DFT results

Task: estimate the DFT (r2SCAN) result for K3SrB2O6 [P-3m1].
Answer: Curie temp. 37 K, MFA critical temperature T_c 136 K, Weiss temperature 136 K, energy width of the spin-wave spectrum 617 meV, spin-wave stiffness constant D 133 meV Å² and micromagnetic exchange stiffness 0.27 pJ/m